DFT results

At the rev-vdW-DF2//r2SCAN+rVV10 level, the reaction Si(nPr)Cl3 → SiC3H7* + Cl* + Cl* + Cl* (in which further bonds part too; Si(nPr)Cl3 = trichloro(propyl)silane) on bare Mo(110) surface (surface cell area 1.12 nm²) (remark: not checked against measurements; other bonds change too) shows a reaction energy from the separated reactants to the adsorbed products, with the surface annealed of -5.42 eV.
According to rev-vdW-DF2//r2SCAN+rVV10, the etch step (*Si)SiBr3 + *Si-Br → *Si-*Si + SiBr4(g), where the two that stay were already bonded before the step (SiBr4 leaving, with a neighbour's Br; once the site has reacted with 2 HBr) on silicon (100)-(2×1) with a single bromine on each dimer atom (1.18 nm² supercell) (remark: r2SCAN+rVV10 missed its lab check on desorption; includes the strain of a crowded layer) has an overall reaction energy to the desorbed products of 0.41 eV and an E_des of the gaseous product of 0.55 eV.
According to r2SCAN+rVV10//rev-vdW-DF2, Al(C2H5)* → Al* + C2H5* on the Al/Ni-terminated NiAl(110) surface (remark: this method puts whole depositions too far uphill) has a reaction energy with each species adsorbed separately of 1.50 eV.
According to optB88-vdW//rev-vdW-DF2, the dissociation of adsorbed CH3CH(CH3)NC(CH3)NC(CH2)CH3 into adsorbed CH3CH(CH3)NC(CH3)NC(CH2)CH2 and H on Cu(111) (remark: not checked against measurements) has a reaction energy with each species adsorbed separately of 0.40 eV.
According to HSE06-D3(BJ)//r2SCAN+rVV10, the reaction O-Hf(NEt2)3* → O-Hf(NHEt)(NEt2)2* + CH2=CH2 (alkene elimination; following O-H* + Hf(NEt2)4 → O-Hf(NEt2)3* + HNEt2; the grafted Hf is bonded to one O and one OH of the surface) on low-cristobalite SiO2(101) with 4.9 single silanol groups per square nanometre (1.63 nm² supercell) (remark: not checked against measurements) has a reaction energy ΔEr to the isolated products of 1.25 eV, a reaction energy to the separated products at the best site found of 0.87 eV, a ΔEr to the adsorbed product state, prior to desorption of 0.86 eV and a product desorption energy of 0.40 eV.
According to optB88-vdW//rev-vdW-DF2, the loss of bromine from Al(CH3CH(CH2)CH3)3Br* to form Al(CH3CH(CH2)CH3)3* and Br* on aluminum-terminated Al3Ta(110) (remark: this method puts whole depositions too far uphill) has a reaction energy with each species adsorbed separately of 0.12 eV.
According to RPBE//rev-vdW-DF2, the reaction WO(OH)Cl2* → WOCl2* + OH* on W(110) (remark: this method puts whole depositions too far uphill) has a reaction energy with each species adsorbed separately of -0.01 eV.
According to optB88-vdW//r2SCAN+rVV10, the reaction [C6H6N]* + Hf(NMe2)4 → NMe2* + [C6H6N]Hf(NMe2)3 (Hf(NMe2)4 = tetrakis(dimethylamido)hafnium) at a full inhibitor layer of aniline (bound by aniline + OH* → C6H6N* + H2O; 3.6 per nm²), less one molecule per cell, on wurtzite-structure (B4) CoO(0001) with 5.7 bridging OH per nm², standing in for the native oxide of cobalt (surface cell area 1.40 nm²) (remark: not checked against measurements; this method nearly closes the oxide's gap) has an overall energy change of reaction from isolated reactants to isolated products of 0.27 eV.